Calculated properties

Calculations on InLiSSe (I212121) with SCAN+rVV10 (remark: doubtful: it includes the strain energy of another functional's geometry) yield a formation energy per atom of -1.1 eV/atom. Calculations on SnHgAg2S2Se2 (Fmm2) (+2.4% biaxial strain in the (001) plane) with LDA yield a strain-induced change in total energy of 3.997 meV atom⁻¹ and an average in-plane stress (tensile positive) of 1.062 GPa. Calculations on Ga3Al3B2As8 (R3m) with PBEsol yield a V/N of 20 A^3/atom. Calculations on AgHgPO4 (Pc) with PBEsol yield a wavenumber of the lowest-lying optical phonon at the Brillouin zone centre (negative if imaginary) of 27.55 cm⁻¹. Calculations on Zn3Pt (P4/mmm) with PET-OMAD-S (machine-learned potential) (remark: doubtful: it relaxed to a cell whose proportions differ from the given one's by over 8%) yield a V/N of 14 A^3/atom. With PBEsol, we obtain for AuAgSr2PSb (Cm) (remark: doubtful) a DOS near E_F (about ±0.4 eV) of 0.211 states/eV per atom. With r2SCAN-L, we obtain for MgHgSe2 (C2/m) a formation energy per atom of -0.7 eV/atom. Calculations on ordered InSe0.75S0.25 (R3m) with LDA yield a B_0 of 31 GPa. Calculations on A15 IrNb3 with HSE06 yield a DOS near E_F (about ±0.2 eV) of 0.397 states/eV per atom. With PET-MAD-S 1.6 (machine-learned potential), we obtain for CuPt-ordered GaAs0.5Sb0.5 (R3m) (+1.5% biaxial strain in the (0001) plane) a strain-induced change in total energy of 4.401 meV atom⁻¹ and an average in-plane stress (tensile positive) of 1.779 GPa. With r²SCAN, we obtain for Sn2AcKSe4 (I4/mmm) an electron effective mass of 0.12 mₑ. With r²SCAN, we obtain for ZrSrSi2O7 (C2) a density of 4.056 g/cm3, an average nearest-neighbor distance of 1.734 Å, an a-axis lattice constant of 7.035 Å, a length of lattice vector b of 8.759 Å, a cell length c of 4.684 Å and a ∠(a, c) of the conventional cell of 100.1 °. Calculations on V2C (R-3m) (on the lattice of Mo2C) with HSE06 (remark: without LO-TO splitting) yield a highest-frequency Γ mode without LO–TO splitting of 635 cm⁻¹. With PBEsol, we obtain for Al2In3As3Sb2 (R3m) a Hill-averaged shear modulus G_H of 25.92 GPa, an E_Hill of 67.03 GPa, an elastic constant C11 of 92.09 GPa, an elastic constant C12 of 37.49 GPa, an elastic constant C13 of 30.89 GPa and an elastic constant C33 of 103.2 GPa. With r²SCAN, we obtain for Cd3Sb2 (P-3m1) a V/N of 27 A^3/atom. Calculations on Zn3Cu2Ni (P4/mmm) with r²SCAN (remark: doubtful) yield an orientationally averaged unscreened plasma frequency of 7.630 eV and an ab-plane unscreened plasma frequency of 7.105 eV. With LDA, we obtain for B82-AlZr2 (P63/mmc) a V/N of 20 A^3/atom. With SevenNet-0 (machine-learned potential), we obtain for MgBa2Te2I2 (I4/mmm) a formation energy per atom of -1.6 eV/atom. With PBEsol, we obtain for AgCd2Fe (P4/mmm) (+2% biaxial strain in the (001) plane) (remark: without LO-TO splitting) a highest-frequency Γ mode without LO–TO splitting of 202 cm⁻¹. With PET-MAD-S 1.6 (machine-learned potential), we obtain for Cd7Se3Te4 (R3m) a formation energy per atom of -0.6 eV/atom. Calculations on YMoN3 (Pmc21) with LDA (remark: doubtful: it includes the strain energy of another functional's geometry) yield a formation energy per atom of -1.2 eV/atom. Calculations on BaSrF2Br2 (P4mm) with r²SCAN yield a wavenumber of the lowest-lying optical phonon at the Brillouin zone centre (negative if imaginary) of 83.76 cm⁻¹. Calculations on MoNiF6 (R-3) with r²SCAN (remark: doubtful) yield an electron effective mass of 7.36 mₑ. With PBEsol, we obtain for ordered Hg0.5Zn0.5Se (Pmc21) (remark: without LO-TO splitting) a highest-frequency Γ mode without LO–TO splitting of 218 cm⁻¹. With vdW-DF3-opt1, we obtain for TlSiS3 (P-31m) (+1.5% biaxial strain in the (0001) plane, other dimensions held) a wavenumber of the lowest-lying optical phonon at the Brillouin zone centre (negative if imaginary) of 25.57 cm⁻¹. Calculations on HfZr2Se3Te3 (Cm) with PBEsol+SOC yield a calculated band gap of 0.0 eV. With HSE06+BSE, we obtain for HgSiF6 (R-3) a lowest direct exciton binding energy of 2.229 eV, an excitation energy of the lowest-lying bright excitonic state of 4.534 eV and a n(589 nm) with excitonic effects of 1.571. Calculations on AlZnAsSe (R3m) (-1% biaxial strain in the (0001) plane) with PET-OMAD-S (machine-learned potential) yield a V/N of 22 A^3/atom. With LDA, we obtain for TaScSrBaO6 (Cm) a calculated direct gap E_g,dir of 3.180 eV. With PBEsol, we obtain for Zr2Mo3Ir (R-3m) a DOS near E_F (about ±0.2 eV) of 0.762 states/eV per atom. With HSE06, we obtain for L12 Rh3Ti a DOS near E_F (about ±0.2 eV) of 0.595 states/eV per atom and a ⟨v_F⟩ of 5.616 10⁵ m/s. With PBEsol, we obtain for RhCo4 (I4/m) a B_0 of 234 GPa.